Calculated properties

When Nb2S9 in #2 is calculated with r²SCAN+rVV10 and r²SCAN, the band center of the strongest IR absorption is 305 cm-1, the integrated intensity of the strongest infrared absorption band is 116 km/mol, the ΣI_IR is 655 km/mol and the highest longitudinal-optic (LO) polar mode frequency is 556 cm-1.
When MgTiRhAl in F-43m is calculated with r²SCAN, the band center of the strongest IR absorption is 181 cm-1, the integrated intensity of the strongest infrared absorption band is 2127 km/mol, the ΣI_IR is 2136 km/mol and the highest longitudinal-optic (LO) polar mode frequency is 369 cm-1.
We ran r²SCAN+rVV10 and r²SCAN on Ag2AlAsSe4 in #82 and found that its band center of the strongest IR absorption is 338 cm-1, its integrated intensity of the strongest infrared absorption band is 641 km/mol, its ΣI_IR is 2158 km/mol and its highest longitudinal-optic (LO) polar mode frequency is 352 cm-1.
When K3NbSe4 in Pnma is calculated with r²SCAN+rVV10 and r²SCAN, the band center of the strongest IR absorption is 325 cm-1, the integrated intensity of the strongest infrared absorption band is 209 km/mol, the ΣI_IR is 996 km/mol and the highest longitudinal-optic (LO) polar mode frequency is 340 cm-1.
We ran r²SCAN+U and HSE06 on CsFeP2O7 in P21/c and found that its band center of the strongest IR absorption is 1127 cm-1, its integrated intensity of the strongest infrared absorption band is 2230 km/mol, its ΣI_IR is 9961 km/mol and its highest longitudinal-optic (LO) polar mode frequency is 1252 cm-1.
We ran r²SCAN+rVV10 and r²SCAN on Ba4Au2AsP in P2/m and found that its band center of the strongest IR absorption is 174 cm-1, its integrated intensity of the strongest infrared absorption band is 615 km/mol, its ΣI_IR is 2656 km/mol and its highest longitudinal-optic (LO) polar mode frequency is 224 cm-1.
We ran r²SCAN and HSE06 on CaCu2F6 in #12 and found that its band center of the strongest IR absorption is 477 cm-1, its integrated intensity of the strongest infrared absorption band is 545 km/mol, its ΣI_IR is 2120 km/mol and its highest longitudinal-optic (LO) polar mode frequency is 592 cm-1.
We ran r²SCAN on BaMgO7Te2 in #40 and found that its band center of the strongest IR absorption is 418 cm-1, its integrated intensity of the strongest infrared absorption band is 980 km/mol, its ΣI_IR is 7430 km/mol and its highest longitudinal-optic (LO) polar mode frequency is 813 cm-1.